Calculated properties

formula; space group; theory; result
trigonal SrRuIrSe₆; P312; HSE06 hybrid DFT; "elastic constant C33 122.8 GPa; elastic constant C44 48.22 GPa; Poisson's ratio (Hill average) 0.290; longitudinal speed of sound in a polycrystal 4.508 km/s; transverse speed of sound in a polycrystal 2.452 km/s; elastic Debye temperature 288.2 K"
MoNb2W3; P4/mmm; HSE06 hybrid DFT; "elastic constant C33 478.2 GPa; elastic constant C44 96.20 GPa; Poisson's ratio (Hill average) 0.313; longitudinal speed of sound in a polycrystal 5.510 km/s; transverse speed of sound in a polycrystal 2.874 km/s; elastic Debye temperature 377.4 K"
Ni5SiAs; P4/mmm; HSE03; "elastic constant C33 257.7 GPa; elastic constant C44 93.53 GPa; Poisson's ratio (Hill average) 0.347; longitudinal speed of sound in a polycrystal 5.975 km/s; transverse speed of sound in a polycrystal 2.893 km/s; elastic Debye temperature 428.6 K"
tetragonal K₂Na₂STe; P4mm; DFT (PBEsol); "elastic constant C33 36.01 GPa; elastic constant C44 10.86 GPa; Poisson's ratio (Hill average) 0.266; longitudinal speed of sound in a polycrystal 3.718 km/s; transverse speed of sound in a polycrystal 2.100 km/s; elastic Debye temperature 224.5 K"
tetragonal La₂Cu; I4/mcm; HSE06 hybrid DFT; "elastic constant C33 31.34 GPa; elastic constant C44 3.60 GPa; Poisson's ratio (Hill average) 0.428; longitudinal speed of sound in a polycrystal 2.549 km/s; transverse speed of sound in a polycrystal 0.905 km/s; elastic Debye temperature 99.06 K"
tetragonal YLuHgO₂; I4mm; DFT (PBEsol); "elastic constant C33 109.6 GPa; elastic constant C44 25.21 GPa; Poisson's ratio (Hill average) 0.302; longitudinal speed of sound in a polycrystal 3.798 km/s; transverse speed of sound in a polycrystal 2.021 km/s; elastic Debye temperature 258.9 K"
tetragonal ordered Ba₀.₅Ca₀.₅F₂; I4₁/amd; DFT (PBEsol); "elastic constant C33 111.5 GPa; elastic constant C44 25.57 GPa; Poisson's ratio (Hill average) 0.328; longitudinal speed of sound in a polycrystal 4.997 km/s; transverse speed of sound in a polycrystal 2.527 km/s; elastic Debye temperature 333.5 K"
trigonal CdTiTeO₆; P312; B3LYP; "elastic constant C33 130.3 GPa; elastic constant C44 30.36 GPa; Poisson's ratio (Hill average) 0.324; longitudinal speed of sound in a polycrystal 5.702 km/s; transverse speed of sound in a polycrystal 2.906 km/s; elastic Debye temperature 415.5 K"
LaRhGe; P4/nmm; DFT (PBEsol); "elastic constant C33 83.82 GPa; elastic constant C44 24.37 GPa; Drude plasma energy (mean over directions) 2.446 eV; Drude plasma energy (in the basal plane) 2.411 eV; Drude plasma energy (along c) 2.515 eV; resistivity times mean free path, ρλ (mean over directions) 25.78 10⁻¹⁶ Ω m²"
MoTa2W3; P-3m1; DFT (PBEsol); "elastic constant C33 419.1 GPa; elastic constant C44 133.4 GPa; Drude plasma energy (mean over directions) 7.371 eV; Drude plasma energy (in the basal plane) 7.377 eV; Drude plasma energy (along c) 7.358 eV; resistivity times mean free path, ρλ (mean over directions) 8.428 10⁻¹⁶ Ω m²"
trigonal CdHgZn₆Se₈; P3m1; DFT (PBEsol); "elastic constant C33 114.6 GPa; elastic constant C44 19.01 GPa; Poisson's ratio (Hill average) 0.330; longitudinal speed of sound in a polycrystal 3.950 km/s; transverse speed of sound in a polycrystal 1.992 km/s; elastic Debye temperature 231.2 K"
CsInS2; I-4m2; SG4; "elastic constant C33 54.12 GPa; elastic constant C44 20.15 GPa; Poisson's ratio (Hill average) 0.264; longitudinal speed of sound in a polycrystal 3.577 km/s; transverse speed of sound in a polycrystal 2.024 km/s; elastic Debye temperature 219.2 K"
tetragonal MoCu₃Al₂; P4/mmm; BEEF-vdW; "elastic constant C33 160.1 GPa; elastic constant C44 122.7 GPa; Poisson's ratio (Hill average) 0.286; longitudinal speed of sound in a polycrystal 5.819 km/s; transverse speed of sound in a polycrystal 3.188 km/s; elastic Debye temperature 444.1 K"
tetragonal Hg₂SnPbAs₄; I-42m; DFT-LDA; "elastic constant C33 74.39 GPa; elastic constant C44 28.92 GPa; Poisson's ratio (Hill average) 0.341; longitudinal speed of sound in a polycrystal 3.332 km/s; transverse speed of sound in a polycrystal 1.638 km/s; elastic Debye temperature 180.4 K"
hexagonal ZrNi₂Hg₃; P6/mmm; DFT (PBEsol); "elastic constant C33 196.0 GPa; elastic constant C44 50.53 GPa; Poisson's ratio (Hill average) 0.377; longitudinal speed of sound in a polycrystal 3.762 km/s; transverse speed of sound in a polycrystal 1.670 km/s; elastic Debye temperature 214.2 K"
rhombohedral MoW₂N₃; R32; DFT (PBEsol); "elastic constant C33 757.6 GPa; elastic constant C44 125.7 GPa; Poisson's ratio (Hill average) 0.303; longitudinal speed of sound in a polycrystal 6.747 km/s; transverse speed of sound in a polycrystal 3.584 km/s; elastic Debye temperature 553.4 K"
trigonal HgSiSbH; P3m1; rev-vdW-DF2; "elastic constant C33 11.56 GPa; elastic constant C44 4.08 GPa; Poisson's ratio (Hill average) 0.242"
YScAs2; R-3m; r2SCAN meta-GGA; "elastic constant C33 147.9 GPa; elastic constant C44 68.98 GPa; Poisson's ratio (Hill average) 0.225; longitudinal speed of sound in a polycrystal 5.598 km/s; transverse speed of sound in a polycrystal 3.334 km/s; elastic Debye temperature 388.5 K"
Hf3SSe5; P31m; rVV10; "elastic constant C33 42.18 GPa; elastic constant C44 10.81 GPa; highest zone-centre vibration of the computed cell 276.9 cm⁻¹; Poisson's ratio (Hill average) 0.233"
tetragonal CuIn₄AlSe₈; P-42m; DFT (PBEsol); "elastic constant C33 47.32 GPa; elastic constant C44 24.97 GPa; Poisson's ratio (Hill average) 0.272; longitudinal speed of sound in a polycrystal 3.290 km/s; transverse speed of sound in a polycrystal 1.841 km/s; elastic Debye temperature 204.5 K"
tetragonal BeAg₂TiS₄; I-42m; DFT-LDA; "elastic constant C33 101.3 GPa; elastic constant C44 10.96 GPa; Poisson's ratio (Hill average) 0.423; longitudinal speed of sound in a polycrystal 4.844 km/s; transverse speed of sound in a polycrystal 1.768 km/s; elastic Debye temperature 224.4 K"
tetragonal Ag₄NiAu; P4/mmm; DFT (PBEsol); "elastic constant C33 161.1 GPa; elastic constant C44 61.82 GPa; Poisson's ratio (Hill average) 0.372; longitudinal speed of sound in a polycrystal 3.984 km/s; transverse speed of sound in a polycrystal 1.799 km/s; elastic Debye temperature 241.7 K"
trigonal TaNb₂Si₃C₆; P3m1; DFT (PBEsol); "elastic constant C33 412.5 GPa; elastic constant C44 40.52 GPa; Poisson's ratio (Hill average) 0.327; longitudinal speed of sound in a polycrystal 7.229 km/s; transverse speed of sound in a polycrystal 3.666 km/s; elastic Debye temperature 533.0 K"
AlNi2Cu3; P6/mmm; DFT (PBEsol); "elastic constant C33 307.6 GPa; elastic constant C44 51.07 GPa; Poisson's ratio (Hill average) 0.330; longitudinal speed of sound in a polycrystal 5.701 km/s; transverse speed of sound in a polycrystal 2.874 km/s; elastic Debye temperature 414.6 K"